DFT results

1. tetragonal CoLa2O4 [I4/mmm]: PBE (remark: doubtful: it includes the strain energy of another functional's geometry) formation energy -2.67 eV per atom